Computed values

Sn$_{4}$S$_{5}$ (tin sulfide) (space group No. 87) by DFT (r2SCAN) → lattice constant a 8.885 Å, lattice constant c 5.586 Å, density 4.784 g/cm³, mean distance to the nearest neighbour 2.685 Å, shortest distance from Sn to its first shell of neighbours 2.679 Å, longest distance from Sn to its first shell of neighbours 2.879 Å